rhombohedral Ca2LaUS6 (R3) / r2SCAN+rVV10 shifted to the HSE06 gap / refractive index at long wavelengths: 2.30 / electronic permittivity: 5.30 / refractive index at 589 nm: 2.43 / birefringence at long wavelengths: 0.000 / birefringence at 589 nm: 0.006 / Abbe number: 12
SrSn4Se6 (P1) / r2SCAN+rVV10 shifted to the HSE06 gap / refractive index at long wavelengths: 3.12 / electronic permittivity: 9.73 / refractive index at 589 nm: 4.01 / birefringence at long wavelengths: 0.253 / birefringence at 589 nm: 0.992 / onset of direct absorption at 1 per μm: 1.67 eV
Nd3ScO6 (R-3) / r2SCAN shifted to the HSE06 gap / refractive index at long wavelengths: 1.96 / electronic permittivity: 3.84 / refractive index at 589 nm: 1.99 / birefringence at long wavelengths: 0.012 / birefringence at 589 nm: 0.012 / Abbe number: 39
monoclinic Cs4ThO4 (C2/m) / r2SCAN+rVV10 shifted to the HSE06 gap / refractive index at long wavelengths: 1.92 / electronic permittivity: 3.70 / refractive index at 589 nm: 1.98 / birefringence at long wavelengths: 0.040 / birefringence at 589 nm: 0.050 / Abbe number: 21
tetragonal GaCrMoO6 (P42nm) / r2SCAN+U shifted to the HSE06 gap / refractive index at long wavelengths: 2.52 / electronic permittivity: 6.35 / refractive index at 589 nm: 2.77 / birefringence at long wavelengths: 0.112 / birefringence at 589 nm: 0.068 / onset of direct absorption at 1 per μm: 2.29 eV
BaBi2F8 (C2/m) / r2SCAN shifted to the HSE06 gap+SOC / refractive index at long wavelengths: 1.77 / electronic permittivity: 3.14 / refractive index at 589 nm: 1.80 / birefringence at long wavelengths: 0.021 / birefringence at 589 nm: 0.022 / Abbe number: 34
monoclinic K2GeF8 (C2/m) / r2SCAN shifted to the HSE06 gap / refractive index at long wavelengths: 1.39 / electronic permittivity: 1.92 / refractive index at 589 nm: 1.39 / birefringence at long wavelengths: 0.116 / birefringence at 589 nm: 0.126 / Abbe number: 73
monoclinic NaPb2ScCl8 (P2/m) / r2SCAN shifted to the HSE06 gap+SOC / refractive index at long wavelengths: 1.92 / electronic permittivity: 3.69 / refractive index at 589 nm: 1.98 / birefringence at long wavelengths: 0.014 / birefringence at 589 nm: 0.012 / Abbe number: 20
Cd2Ge3O8 (C2/m) / r2SCAN shifted to the HSE06 gap / refractive index at long wavelengths: 1.90 / electronic permittivity: 3.60 / refractive index at 589 nm: 1.93 / birefringence at long wavelengths: 0.014 / birefringence at 589 nm: 0.014 / Abbe number: 40
monoclinic C10H6Cl4O2P2 (P21) / r2SCAN+rVV10 shifted to the HSE06 gap / refractive index at long wavelengths: 1.85 / electronic permittivity: 3.42 / refractive index at 589 nm: 1.92 / birefringence at long wavelengths: 0.098 / birefringence at 589 nm: 0.132 / Abbe number: 15
triclinic Cu2PuCl8 (P-1) / r2SCAN+rVV10 shifted to the HSE06 gap / refractive index at long wavelengths: 2.05 / electronic permittivity: 4.19 / refractive index at 589 nm: 2.24 / birefringence at long wavelengths: 0.326 / birefringence at 589 nm: 0.490 / onset of direct absorption at 1 per μm: 2.31 eV
orthorhombic BaSrZnP2 (Cmc21) / r2SCAN+rVV10 shifted to the HSE06 gap / refractive index at long wavelengths: 2.92 / electronic permittivity: 8.54 / refractive index at 589 nm: 3.48 / birefringence at long wavelengths: 0.029 / birefringence at 589 nm: 0.099 / onset of direct absorption at 1 per μm: 1.63 eV
tetragonal K2AsBr5 (I4mm) / r2SCAN+rVV10 shifted to the HSE06 gap / refractive index at long wavelengths: 1.98 / electronic permittivity: 3.94 / refractive index at 589 nm: 2.09 / birefringence at long wavelengths: 0.243 / birefringence at 589 nm: 0.314 / Abbe number: 12
Bi2ZnTiO6 (P4mm) / r2SCAN shifted to the HSE06 gap+SOC / refractive index at long wavelengths: 2.42 / electronic permittivity: 5.84 / refractive index at 589 nm: 2.56 / birefringence at long wavelengths: 0.166 / birefringence at 589 nm: 0.228 / onset of direct absorption at 1 per μm: 3.00 eV
triclinic CsPuH2Br8 (P-1) / r2SCAN+rVV10 shifted to the HSE06 gap / refractive index at long wavelengths: 2.07 / electronic permittivity: 4.28 / refractive index at 589 nm: 2.03 / birefringence at long wavelengths: 0.102 / birefringence at 589 nm: 0.108 / onset of direct absorption at 1 per μm: 1.67 eV
monoclinic Cm(OH)2Cl (P21/m) / r2SCAN shifted to the HSE06 gap / refractive index at long wavelengths: 1.83 / electronic permittivity: 3.34 / refractive index at 589 nm: 1.85 / birefringence at long wavelengths: 0.032 / birefringence at 589 nm: 0.033 / Abbe number: 60
monoclinic BaLaAlSe4 (P21/m) / r2SCAN+rVV10 shifted to the HSE06 gap / refractive index at long wavelengths: 2.43 / electronic permittivity: 5.90 / refractive index at 589 nm: 2.58 / birefringence at long wavelengths: 0.049 / birefringence at 589 nm: 0.046 / onset of direct absorption at 1 per μm: 3.07 eV
orthorhombic Na4Ba2SrAs4 (Immm) / r2SCAN+rVV10 shifted to the HSE06 gap / refractive index at long wavelengths: 2.84 / electronic permittivity: 8.04 / refractive index at 589 nm: 3.11 / birefringence at long wavelengths: 0.150 / birefringence at 589 nm: 0.216 / onset of direct absorption at 1 per μm: 0.94 eV
Y2IrO6 (P21/c) / r2SCAN shifted to the HSE06 gap / refractive index at long wavelengths: 2.42 / electronic permittivity: 5.86 / refractive index at 589 nm: 3.08 / birefringence at long wavelengths: 0.054 / birefringence at 589 nm: 0.508 / onset of direct absorption at 1 per μm: 1.97 eV
monoclinic CdCo2Br6 (C2/m) / r2SCAN+U+rVV10 shifted to the HSE06 gap / refractive index at long wavelengths: 1.91 / electronic permittivity: 3.65 / refractive index at 589 nm: 1.97 / birefringence at long wavelengths: 0.023 / birefringence at 589 nm: 0.028 / Abbe number: 22
monoclinic RbNb(AsO4)2 (C2/m) / r2SCAN shifted to the HSE06 gap / refractive index at long wavelengths: 1.77 / electronic permittivity: 3.14 / refractive index at 589 nm: 1.81 / birefringence at long wavelengths: 0.033 / birefringence at 589 nm: 0.035 / Abbe number: 28
tetragonal AcOI (actinium oxyiodide) (P4/nmm) / r2SCAN+rVV10 shifted to the HSE06 gap / refractive index at long wavelengths: 2.09 / electronic permittivity: 4.35 / refractive index at 589 nm: 2.14 / birefringence at long wavelengths: 0.052 / birefringence at 589 nm: 0.056 / Abbe number: 29
monoclinic Ba2Ag2SeS2 (C2/m) / r2SCAN+rVV10 shifted to the HSE06 gap / refractive index at long wavelengths: 2.43 / electronic permittivity: 5.93 / refractive index at 589 nm: 2.75 / birefringence at long wavelengths: 0.091 / birefringence at 589 nm: 0.201 / onset of direct absorption at 1 per μm: 2.14 eV
triclinic Sr3B6O11(OH)2 (P-1) / r2SCAN shifted to the HSE06 gap / refractive index at long wavelengths: 1.63 / electronic permittivity: 2.66 / refractive index at 589 nm: 1.64 / birefringence at long wavelengths: 0.023 / birefringence at 589 nm: 0.024 / Abbe number: 82